- amorphous HfO2 surface bearing 6.7 OH groups per nm², reaction [C4H10O3Si]H* + Hf(NMe2)4 → [C4H10O3Si]Hf(NMe2)3* + HNMe2 (Hf(NMe2)4 = tetrakis(dimethylamido)hafnium) at a full inhibitor layer of butyltrihydroxysilane (bound by Si(nBu)(OH)3 + OH* → SiC4H11O3* + H2O; 4.2 per nm²), 1.19 nm² cell: optB88-vdW//r2SCAN+rVV10 (remark: not checked against measurements; one patch of a glass that a learned potential made; the reference layer relaxed to a lower form) transition-state energy (relative to the separated reactants) -0.76 eV, activation barrier (from the adsorbed state) 0.24 eV, reaction energy (from the separated reactants to the adsorbed products) -1.40 eV, reaction energy (from the separated reactants to the separated products) -1.08 eV
- Cu (111), bare, reaction [C4H9S]* + Ta(NtBu)(NMe2)3 → NMe2* + [C4H9S]Ta(NtBu)(NMe2)2* (Ta(NtBu)(NMe2)3 = (tert-butylimido)tris(dimethylamido)tantalum) at a full inhibitor layer of butanethiol (bound by BuSH → C4H9S* + ½ H2; 6.1 per nm²), less one molecule per cell,, 1.48 nm² cell, gas at 10 Pa: transition-state theory on r2SCAN+rVV10 (remark: not checked against measurements; a higher saddle may lie on the way; a product has no bond to the surface, and might desorb; a surface atom is drawn up, over an unknown barrier; an inhibitor lifts off the surface, over an unknown barrier; an unconfirmed saddle; includes a rearrangement of the surface; the product can fall back, so it assumes a further step that takes 1 s; the top may be a constrained point on the way into the layer; with estimated vibrations) log10 of the net rate per site in s⁻¹, ignoring competing reactions (150 °C) -40.2, log10 of the net rate per site in s⁻¹, ignoring competing reactions (250 °C) -35.6, log10 of the net rate per site in s⁻¹, ignoring competing reactions (350 °C) -32.4
- α-cristobalite SiO2(101) with 4.9 single silanols per nm², reaction Mo(CO)6 → Mo(CO)5* + CO, 1.63 nm² cell, gas at 10 Pa: transition-state theory on rev-vdW-DF2//r2SCAN+rVV10 (remark: this method missed its lab check on sticking probabilities) log10 of the net rate per site in s⁻¹, ignoring competing reactions (150 °C) -11.3, log10 of the net rate per site in s⁻¹, ignoring competing reactions (250 °C) -9.1, log10 of the net rate per site in s⁻¹, ignoring competing reactions (350 °C) -7.6, log10 of the net rate per site in s⁻¹, ignoring competing reactions (450 °C) -6.5
- W (110), bare, HfCl4 adsorbed on a full inhibitor layer of (dimethylamino)dimethyl(3,3,3-trifluoropropyl)silane (bound by SiMe2(C2H4CF3)(NMe2) → SiC6H13NF3* + CH3*; 1.3 per nm²), less one molecule per cell,, 1.48 nm² cell: transition-state theory on r2SCAN+rVV10 (remark: not checked against measurements; with estimated vibrations) Arrhenius activation energy of molecular desorption (250 °C) 2.91 eV, log10 of the prefactor of molecular desorption in s⁻¹ (250 °C) 18.3, log10 of the rate constant of molecular desorption in s⁻¹ (150 °C) -16.4, log10 of the rate constant of molecular desorption in s⁻¹ (250 °C) -9.7, log10 of the rate constant of molecular desorption in s⁻¹ (350 °C) -5.2
- amorphous MoO3 with an OH density of 4.1 nm⁻², as a model of native Mo oxide, reaction [C2H5O]* + HfCl4 → Cl* + [C2H5O]HfCl3 at a full inhibitor layer of ethanol (bound by EtOH + OH* → C2H5O* + H2O; 3.4 per nm²), 1.46 nm² cell, gas at 10 Pa: transition-state theory on r2SCAN+rVV10 (remark: not checked against measurements; from a constrained structure, not a true saddle; one patch of a glass that a learned potential made; with estimated vibrations) Arrhenius activation energy of the reaction from the adsorbed state (250 °C) 1.14 eV, log10 of the prefactor of the reaction from the adsorbed state in s⁻¹ (250 °C) 13.1, log10 of the rate constant of the reaction from the adsorbed state in s⁻¹ (250 °C) 2.1, log10 of the reverse rate constant in s⁻¹ (250 °C) 9.6, log10 of the reaction probability per collision (250 °C) -0.1
- hydroxylated wurtzite ZnO(0001), with 5.6 bridging OH per nm², reaction Ru(EtCp)2 → Ru(EtCp)* + EtCp* (Ru(EtCp)2 = bis(ethylcyclopentadienyl)ruthenium) at a full inhibitor layer of aniline (bound by aniline + OH* → C6H6N* + H2O; 4.9 per nm²), less one molecule per cell,, 1.44 nm² cell, gas at 10 Pa: transition-state theory on HSE06-D3(BJ)//r2SCAN+rVV10 (remark: not checked against measurements; a structure isn't fully relaxed; a surface atom is drawn up, over an unknown barrier; from a constrained structure, not a true saddle; the final products' energy is unknown; the polar slab has an unscreened field; with estimated vibrations) log10 of the net rate per site in s⁻¹, ignoring competing reactions (150 °C) -101.9, log10 of the net rate per site in s⁻¹, ignoring competing reactions (250 °C) -82.6, log10 of the net rate per site in s⁻¹, ignoring competing reactions (350 °C) -69.4
- bare cubic TaN(100), distorted, reaction [C5H4N]* + MoCl5 → Cl* + [C5H4N]MoCl4* at a full inhibitor layer of pyridine (bound by pyridine → C5H4N* + ½ H2; 5.2 per nm²), 1.54 nm² cell: optB88-vdW//r2SCAN+rVV10 (remark: not checked against measurements; a structure isn't fully relaxed; from a constrained structure, not a true saddle; the adsorbed precursor is ionized, so this holds only at about one per cell; the ideal slab's distortion is peculiar to this cell; the reference layer relaxed to a lower form) activation barrier (from the adsorbed state) 5.14 eV
- a-WO3 surface (4.1 OH nm⁻²) representing the native oxide of tungsten, reaction MoCl5 → MoCl4* + Cl* at a full inhibitor layer of acetic acid (bound by AcOH + OH* → C2H3O2* + H2O; 3.4 per nm²), 1.46 nm² cell, gas at 10 Pa: transition-state theory on optB88-vdW//r2SCAN+rVV10 (remark: not checked against measurements; one patch of a glass that a learned potential made; the product can fall back, so it assumes a further step that takes 1 s; with estimated vibrations) log10 of the net rate per site in s⁻¹, ignoring competing reactions (250 °C) 0.0, log10 of the net rate per site in s⁻¹, ignoring competing reactions (400 °C) -3.0, log10 of the net rate per site in s⁻¹, ignoring competing reactions (550 °C) -4.9
- bare TiN(100), reaction CCTBA → Co2(CO)6* + C6H10* (CCTBA = dicobalt hexacarbonyl tert-butylacetylene) at a full inhibitor layer of butanethiol (bound by BuSH → C4H9S* + ½ H2; 5.6 per nm²), 1.78 nm² cell: optB88-vdW//r2SCAN+rVV10 (remark: not checked against measurements; a structure isn't fully relaxed; a surface atom is drawn up, over an unknown barrier; from a constrained structure, not a true saddle; its electronic state is in doubt; the reference layer relaxed to a lower form) transition-state energy (relative to the separated reactants) 5.91 eV, activation barrier (from the adsorbed state) 6.71 eV
- Ru (0001), bare, reaction [C4H7O2]* + Ru(tmm)(CO)3 → [C4H7O2]Ru(tmm)(CO)2* + CO (Ru(tmm)(CO)3 = tricarbonyl(trimethylenemethane)ruthenium) at a full inhibitor layer of butanoic acid (bound by nPrCOOH → C4H7O2* + ½ H2; 6.3 per nm²), less one molecule per cell,, 1.57 nm² cell, gas at 10 Pa: transition-state theory on r2SCAN+rVV10 (remark: not checked against measurements; from a constrained structure, not a true saddle; the final products' energy is unknown; with estimated vibrations) log10 of the net rate per site in s⁻¹, ignoring competing reactions (150 °C) -60.5, log10 of the net rate per site in s⁻¹, ignoring competing reactions (250 °C) -49.2, log10 of the net rate per site in s⁻¹, ignoring competing reactions (350 °C) -41.4
- Mo(110), with half a layer of O in threefold hollows (2×1), reaction MoO2Cl2 → MoO2Cl* + Cl* at a full inhibitor layer of aniline (bound by aniline → C6H6N* + ½ H2; 3.9 per nm²), 1.82 nm² cell: optB88-vdW//r2SCAN+rVV10 (remark: not checked against measurements; the inhibitors move aside, over an unknown barrier; the top may be a constrained point on the way into the layer) transition-state energy (relative to the separated reactants) 0.14 eV, shift of the transition-state energy by the inhibitor (inhibited less uninhibited surface, each at its best site) 1.88 eV
- 2×1 reconstruction of Si(100) with one OH and one H coadsorbed on each dimer and OH at the same end of every dimer in a row, reaction O-[C3H9Si]* + MoCl5 → O-MoCl4* + [C3H9Si]Cl at a full inhibitor layer of (dimethylamino)trimethylsilane (bound by SiMe3(NMe2) + H* → SiC3H9* + C2H7N; 3.4 per nm²), 1.18 nm² cell, gas at 10 Pa: transition-state theory on HSE06-D3(BJ)//r2SCAN+rVV10 (remark: not checked against measurements; an electron may have moved between the precursor and the surface; from a constrained structure, not a true saddle; its electronic state is in doubt; with estimated vibrations) log10 of the rate constant of the reaction from the adsorbed state in s⁻¹ (400 °C) -21.2
- native oxide of Co metal (wurtzite CoO(0001) model, 5.7 bridging OH groups per nm²), reaction O-[C6H11]* + MoCl5 → O-MoCl4* + [C6H11]Cl* at a full inhibitor layer of 3-hexyne (bound by hexyne + H* → C6H11*; 2.8 per nm²), less one molecule per cell,, 1.40 nm² cell: rev-vdW-DF2//r2SCAN+rVV10 (remark: not checked against measurements; other bonds change too; this method nearly closes the oxide's gap) reaction energy (from the separated reactants to the adsorbed products) -2.54 eV